Calculated properties

PbTi2O6 (space group Pbcn)
functional: the study of doping limits (r2SCAN, against HSE06's band edges)
p-type doping limit above the VBM: 1.23 eV
n-type doping limit below the CBM: 0.61 eV